{"formula": "Mn2ZnCaN4", "sg": "R3m", "xc": "DFT (r2SCAN)", "formation energy from the elements [eV atom⁻¹]": -0.54}
{"formula": "Y4RbGe5", "sg": "Cmcm", "xc": "DFT-PBEsol", "formation energy from the elements [eV atom⁻¹]": -0.78}
{"formula": "NiAs-type ScTe", "sg": "P63/mmc", "xc": "r2SCAN+rVV10", "formation energy from the elements [eV atom⁻¹]": -1.36}
{"formula": "V6YSr9O26", "sg": "Pm", "xc": "r2SCAN+U", "formation energy from the elements [eV atom⁻¹]": -3.05}
{"formula": "Pd4Ni5", "sg": "I4/mmm", "xc": "DFT (r2SCAN)", "formation energy from the elements [eV atom⁻¹]": 0.02}
{"formula": "Co24Al5", "sg": "I-43m", "xc": "DFT (r2SCAN)", "formation energy from the elements [eV atom⁻¹]": -0.10}
{"formula": "BaHfSe3", "sg": "Pnma", "xc": "DFT (r2SCAN)", "formation energy from the elements [eV atom⁻¹]": -1.90}
{"formula": "V2SrF12", "sg": "C2/c", "case": "non-spin-polarized", "xc": "r2SCAN+U+rVV10", "formation energy from the elements [eV atom⁻¹]": -3.11}
{"formula": "SnNaP", "sg": "P-3m1", "xc": "r2SCAN+rVV10", "formation energy from the elements [eV atom⁻¹]": -0.38}
{"formula": "GaCo35Y11CeB24", "sg": "Cm", "xc": "DFT (r2SCAN)", "formation energy from the elements [eV atom⁻¹]": -0.39}
{"formula": "IrTiGe", "sg": "F-43m", "xc": "DFT (r2SCAN)", "formation energy from the elements [eV atom⁻¹]": -0.74}
{"formula": "Co15Sc17", "sg": "Fm-3m", "xc": "DFT (r2SCAN)", "formation energy from the elements [eV atom⁻¹]": -0.24}